Task: estimate the r²SCAN+rVV10 result for a Se atom (bonded to 2 C) of gaseous diethylselenium (SeEt2) (isolated, in vacuum).
Answer: bond length Se-C 1.96 Å